double perovskite Cs2NaYbCl6; r²SCAN+rVV10; cesium electric field gradient (V_zz): -0.119 ×10²¹ V/m²; η_Q(Cs): 0.00; Cs NQCC (absolute value): 0.0099 MHz; highest NQR transition frequency for Cs: 0.0021 MHz; sodium electric field gradient (V_zz): -0.007 ×10²¹ V/m²; η_Q(Na): 0.00
AgAl(SeO4)2 in P-3; DFT-r2SCAN; linear pressure coefficient of E_g: -12.8 meV/GPa; computed band-gap deformation potential dE_g/d ln V: 0.46 eV; computed volume deformation potential of the minimum direct band gap: -0.14 eV; inverse volume compressibility: 36.1 GPa
Au8Ga2Sn in C2/m; DFT-r2SCAN; ħω_p: 6.03 eV; rms Fermi velocity ⟨v_F²⟩^(1/2): 8.83 ×10⁵ m/s; ρλ: 12.8 ×10⁻¹⁶ Ω m²; minimum plasma frequency: 5.71 eV; ħω_p (max): 6.34 eV; product of resistivity and electron mean free path along the most favourable axis: 11.2 ×10⁻¹⁶ Ω m²
C20H30N4O10 in P-1; r²SCAN+rVV10; N 2p electron count per atom (filled states): 3.0; centre of gravity of the occupied N 2p states with respect to the top of the valence band: -5.37 eV
Sr3ZrV2O9 in C2; r²SCAN+U; G-modulus: 98.2 GPa; Young's modulus of elasticity: 246 GPa; Poisson ratio: 0.25; density: 5.37 g cm⁻³; inverse volume compressibility: 164 GPa; universal anisotropy: 0.03
CdAsO2F in P21/m; DFT-r2SCAN; V/N: 14.7 A^3/atom
Cd2Cr3O8 in P-1; r²SCAN+U; effective mass of electrons: 4.60 m0
gadolinium(III) iodate in P21/c; DFT-r2SCAN; electron DOS effective mass: 2.9 m0; conduction band effective density of states N_c at room temperature: 1.2e+20 cm^-3; spacing of the two lowest conduction bands in the spin channel of the CBM: 0.00 eV; energy of the opposite-spin conduction band minimum above the CBM: 0.02 eV; effective hole mass: 5.1 m0; m_dh*: 3.2 m0
6H-CdI2 in P3m1; r²SCAN+rVV10; average Cd Bader charge: 0.90 e; average I Bader charge: -0.45 e
EuRhAl4Si2 in P4/mmm; DFT-r2SCAN; Al 3p electron count per atom (filled states): 2.0; E_F-referenced center of mass of the occupied Al 3p partial DOS: -4.14 eV; Si 3p electron count per atom (filled states): 2.9; E_F-referenced center of mass of the occupied Si 3p partial DOS: -3.84 eV
AgZnMn4Se8 in F-43m; DFT-r2SCAN; ħω_p: 2.25 eV; rms Fermi velocity ⟨v_F²⟩^(1/2): 3.86 ×10⁵ m/s; ρλ: 40.2 ×10⁻¹⁶ Ω m²; degree of transport spin polarisation: 100 %
Fe4Si in I4/m; DFT-r2SCAN; reflectance at 450 nm: 52 %; reflectance at 550 nm: 54 %; reflectance at 633 nm: 55 %; reflectance at 650 nm: 56 %
Nb2VB6 in P6/mmm; DFT-r2SCAN; incompressibility: 295 GPa
CaPt2Al2 in I4/mmm; DFT-r2SCAN; ħω_p: 5.97 eV; rms Fermi velocity ⟨v_F²⟩^(1/2): 8.05 ×10⁵ m/s; ρλ: 11.5 ×10⁻¹⁶ Ω m²; minimum plasma frequency: 4.66 eV; ħω_p (max): 6.53 eV; product of resistivity and electron mean free path along the most favourable axis: 9.39 ×10⁻¹⁶ Ω m²
Dy2Ru3Ge5 in Ibam; DFT-r2SCAN; resistivity × MFP, worst axis: 219 ×10⁻¹⁶ Ω m²
Li2Rh in P6/mmm; DFT-r2SCAN; lithium electric field gradient (V_zz): 0.12 ×10²¹ V/m²; η_Q(Li): 0.00; Li NQCC (absolute value): 0.114 MHz; highest NQR transition frequency for Li: 0.057 MHz; rhodium electric field gradient (V_zz): 16.4 ×10²¹ V/m²; η_Q(Rh): 0.00